DFT results

Crystal; Symmetry; Case; Functional; Result
Cu7S3Cl4; P3m1; -; r²SCAN, from the optical spectrum; plasma frequency of the Drude term 2.35 eV
LiGa2(11-23) surface; P6222; -; DFT (r2SCAN); surface formation energy 0.5 J/m2
CdIn2PbP4; I-4; -; r²SCAN+rVV10; magnetization M 0.0 μ_B/atom
Cu2GeO3; Cmc21; -; r²SCAN+U; bulk modulus B 37 GPa
Mg4Ni4GeSb3; P-43m; -; r²SCAN+rVV10; ΔHf -0.4 eV per atom
Ga3P2Se; P-3m1; start: HSE06; G0W0 from HSE06 with spin-orbit coupling; "energy margin of the class assignment at the G0W0 level 0.96 eV; signed inversion gap at the G0W0 level (negative when bands are inverted) 0.96 eV"
Ge2ON2; Amm2; -; hybrid DFT (HSE06); computed lowest direct bandgap 4.57 eV
AgO2; P-3m1; -; r²SCAN+rVV10; "shear elastic modulus 36 GPa; Young modulus 95 GPa"
α-copper gallium oxide; -; temperature: 300; hybrid DFT (HSE06); "BTE-calculated κ_latt in the direction of easiest heat flow at room temperature (DFT-HSE06) 44.54 W m-1 K-1; isotopically pure mean κL at room temperature (HSE06, BTE) 31.46 W m-1 K-1; four-phonon scattering fraction for heat-carrying phonons at room temperature (BTE, HSE06) 9.0 %; HSE06 BTE mean free path Λ50 at 50% thermal conductivity accumulation at room temperature 148.8 nm; κL along a at room temperature (HSE06, BTE) 24.13 W m-1 K-1; lattice thermal conductivity along the b axis at room temperature from the Boltzmann transport equation with HSE06 24.13 W m-1 K-1"
As2TeS2; C2; -; hybrid DFT (HSE06); computed lowest direct bandgap 1.81 eV
RbNbSe3; P212121; -; r²SCAN+rVV10; "crystallographic density Dx 5.01 g/cc; energy relative to competing phases 39 meV per atom; cohesive energy Ec 4.23 eV per atom"
HfZr2TiReOs3; P4mm; -; isotropic Eliashberg theory in PBEsol, with spin-orbit coupling; isotropic Eliashberg Tc with SOC 0.3 K